Computed values

| compound | space group | functional | volume [Å³ per atom] |
|---|---|---|---|
| Ba₄Cu₃O₇ | Cmmm | r²SCAN+U | 16.7 |